compound	space group	system	experimental value	functional	remark	result
hexagonal Fr6Se2IBr	P-6m2	-	-	PBEsol	-	mean atomic volume 56 Å^3/atom
hexagonal CuYGe	P63mc	on the lattice of CuYSn	-	r²SCAN	-	DOS within ~0.2 eV of E_F 0.127 states/eV per atom
Ca2MgF6	I4/mmm	-	-	PBEsol	-	mean atomic volume 12 Å^3/atom
trigonal Ba3Au2Zn2As4	P-3m1	+3% uniaxial strain along [1-100], other dimensions held	-	HSE06	-	energy relative to the unstrained structure 8.280 meV/atom; uniaxial normal stress (compression negative) 2.999 GPa
tetragonal ReInAl2	I4/mmm	on the lattice of MnInAl2	-	HSE06	without LO-TO splitting	highest-frequency Γ mode without LO–TO splitting 266 cm^-1
tetragonal WGeSi	I4mm	-	-	PBEsol	-	second-order elastic constant C13 101.5 GPa; second-order elastic constant C33 453.8 GPa; second-order elastic constant C44 176.4 GPa; Hill-averaged Poisson ratio 0.187; longitudinal sound velocity v_l (polycrystalline) 6.237 km s⁻¹; transverse elastic wave velocity in the polycrystal 3.870 km s⁻¹
Cu2AlBS4	I-4	-	-	HSE06	-	lowest zone-center optical phonon frequency (negative if imaginary) 85.92 cm^-1
C40 chromium disilicide	-	-1% biaxial strain in the (0001) plane	unstrained CrSi2 (P6222): smallest direct gap 0.67 eV (optical absorption)	WC	-	computed lowest direct band-gap energy E_dir 0.590 eV
BaSrBiAsO6	R3	-	-	HSE06+BSE	-	refractive index at 589 nm including excitonic effects 2.417
CaSn2S3	I4/mmm	-	-	LDA	-	bulk modulus K 66 GPa
cubic CaZnAgGa	F-43m	-	-	HSE06	-	computed energy gap 0.0 eV
rhombohedral Sr2PdSe	R-3m	-	-	LMBJ	doubtful	hole effective mass m_h* harmonically averaged over directions 1.680 m_0
orthorhombic Si7C	Amm2	-	-	SG4	-	DOS within ~0.2 eV of E_F 0.136 states/eV per atom
hexagonal MgCuP	P-62m	-	-	PET-OMAD-S (machine-learned potential)	-	bulk modulus K 99 GPa
monoclinic IrSnSe4	C2/m	+1.6% biaxial strain in the (100) plane	-	r2SCAN+D3(BJ)	-	largest Sn–ligand distance in the first coordination shell 2.739 Å; ε_⊥ (normal to the (100) plane) -1.079 %
cubic tantalum(IV) carbide	-	-	-	LDA (VWN)	-	computed energy gap 0.0 eV
orthorhombic Mg3Se2Te	Imm2	-	-	HSE06	-	bulk modulus K 44 GPa
tetragonal HfCoGe2	P4/nmm	+1.5% biaxial strain in the (110) plane	-	HSE06	-	lowest zone-center optical phonon frequency (negative if imaginary) 91.49 cm^-1
triclinic MgAgGaSe2S	P1	-	-	evGW@r2SCAN	-	computed energy gap 2.1 eV
tetragonal Ba2SrWO6	I4/m	-	-	PET-OMAD-S (machine-learned potential)	without LO-TO splitting	highest-frequency Γ mode without LO–TO splitting 792 cm^-1
triclinic Cu2InAlSe3S	P1	-	-	PBEsol	-	hole effective mass m_h* harmonically averaged over directions 0.288 m_0; G_VRH 26.77 GPa; modulus of elasticity (Hill average) 71.37 GPa; largest normal-mode wavenumber at the simulation cell's Brillouin-zone center 397.4 cm^-1; alloy formation enthalpy from the I-4 parent compounds Cu2InAlS4 and Cu2InAlSe4 2.423 meV/atom; Hill-averaged Poisson ratio 0.333
orthorhombic Sc2Ni2Si	Immm	-	-	vdW-DF2	-	E_f -0.6 eV per atom
trigonal CsRbCd2As2	P-3m1	on the lattice of CsKCd2As2	-	r²SCAN	-	computed lowest direct band-gap energy E_dir 0.256 eV
orthorhombic La2MnCoSi6	Amm2	-2.25% biaxial strain in the (001) plane	-	MACE-MPA-0 (machine-learned potential)	-	lowest zone-center optical phonon frequency (negative if imaginary) 100.1 cm^-1
hexagonal Mg6Se5S	P-62m	-	-	PBEsol	-	longitudinal sound velocity v_l (polycrystalline) 5.359 km s⁻¹; transverse elastic wave velocity in the polycrystal 3.024 km s⁻¹; θ_D from elastic constants 369.9 K
orthorhombic ordered Cd0.8Mg0.2Te	Imm2	-	-	PBEsol	-	hole effective mass m_h* harmonically averaged over directions 0.217 m_0; G_VRH 13.53 GPa; modulus of elasticity (Hill average) 36.48 GPa; Hill-averaged Poisson ratio 0.348; longitudinal sound velocity v_l (polycrystalline) 3.273 km s⁻¹
tetragonal AgZr2Al	P4/mmm	-	-	PBEsol	-	second-order elastic constant C13 95.53 GPa; second-order elastic constant C33 169.5 GPa; second-order elastic constant C44 83.49 GPa; Hill-averaged Poisson ratio 0.308; longitudinal sound velocity v_l (polycrystalline) 5.080 km s⁻¹; transverse elastic wave velocity in the polycrystal 2.675 km s⁻¹
monoclinic CrCo2Ni2	C2/m	-	-	LDA	doubtful: it includes the strain energy of another functional's geometry	E_f 0.1 eV per atom
tetragonal V8Ir	I4/mmm	-	-	PBEsol	-	computed energy gap 0.0 eV
orthorhombic ScFeO3	Amm2	-	-	CHGNet 0.3.0 (machine-learned potential)	not the ground state	mean atomic volume 13 Å^3/atom
rhombohedral TiZrCrMo3	R3m	-	-	HISS	without LO-TO splitting	highest-frequency Γ mode without LO–TO splitting 346 cm^-1
orthorhombic La2AuNi2	Immm	-	-	r²SCAN	-	crystallographic density D_x 9.405 g cm⁻³; mean nearest-neighbor separation 2.694 Å; lattice parameter a 4.427 Å; lattice parameter c 8.247 Å; average of the 4 shortest interatomic distances from the Au site 2.756 Å